At the r2SCAN level, Zr7MnCo12ZnInSn6 [R3m] shows a calculated density of 8.26 g/cm^3, an E_hull (compound itself excluded from the hull) of 85 meV/atom, a cohesive energy of 4.71 eV per atom and a total DOS at the Fermi energy of 0.32 per eV per atom.

According to r2SCAN, from the optical spectrum, Mg4ScO5 [R-3m] has a conduction-electron plasma energy of 2.05 eV.

According to HSE06, Sr2Ir2O7 [Fd-3m] has a calculated Eg of 0.0 eV.

At the r2SCAN, for the best-conducting or the mean polarisation level, Mg5Hg2Ga [I4/mcm] shows a lowest plasmon energy (best-conducting or mean polarization) of 11.35 eV.

According to r2SCAN, Ca2Y6BiSe7 [Fm-3m] has a shear modulus of elasticity of 44 GPa and an elastic modulus (E) of 110 GPa.

According to r2SCAN+rVV10, the (11-1) surface of C5H8ON2F4 [C2/c] has a surface energy per unit area of 0.1 J/m2.

According to r2SCAN, the (10-10) surface plane of LuBO3 [P63/m] has a surface energy per unit area of 1.4 J/m2.

According to HSE06, CuAu-ordered Ga0.5Al0.5N [P-4m2] has a calculated minimum direct band gap of 4.18 eV, a calculated electronic band gap Eg with SOC included of 4.17 eV, a calculated density of 4.76 g/cm^3 and an E_hull (compound itself excluded from the hull) of 19 meV/atom.

According to full matrix elements in PBEsol, on HSE06's bands, BeP2 [P21/c] (carriers: electrons) has an electron mobility calculated with full electron–phonon matrix elements of 420 cm² V⁻¹ s⁻¹.

According to r2SCAN, Hf2TlC [R-3m] has a calculated Eg of 0.0 eV.

At the r2SCAN level, LiLuTi2O6 [R3] shows a magnetic moment of 0.0 μ_B/atom.

According to AMSET without the carriers' screening of phonons (r2SCAN's bands fitted to HSE06's, with spin-orbit coupling), AgCu2PSe4 [I-42m] (temperature: 600, bands: hse06, carriers: holes, doping: 19) has a hole mobility at 600 K (AMSET) of 51 cm² V⁻¹ s⁻¹, a hole drift mobility along the second-best axis at T = 600 K from AMSET of 49 cm² V⁻¹ s⁻¹, a POP share of the total hole scattering rate at 600 K (pure crystal) of 85 %, a Fröhlich scattering rate for holes in the pristine material at 600 K of 46.6 per ps, an AMSET carrier mobility at a p-type doping level of 10¹⁹ cm⁻³ and T = 600 K of 36 cm² V⁻¹ s⁻¹ and an electrical conductivity σ computed with AMSET for 10¹⁹ cm⁻³ hole doping at 600 K of 58 S/cm.

At the r2SCAN+rVV10 level, LaAcO2Te [I4mm] shows a calculated density of 7.52 g/cm^3, an E_hull (compound itself excluded from the hull) of 6 meV/atom and a cohesive energy of 6.58 eV per atom.

According to r2SCAN+rVV10, TlIn2Pb [P4/mmm] has a calculated Eg of 0.0 eV.

At the PBEsol level, PdAuTlPb [P3m1] shows an incompressibility of 80 GPa.

According to PBEsol, Ti2O2N [C2/m] (wavelength: 555, thickness: 200) has a plasma energy (minimum over polarisation directions) of 2.29 eV, a second-highest principal plasma energy divided by the highest of 0.90, an optical transmission window width above the lowest-energy plasmon of 0.00 eV, a reflectance (555 nm) of 21 %, a quasi-static Q_LSPR (−ε1/ε2) at 555 nm of 0.00 and a L* colour parameter of 52.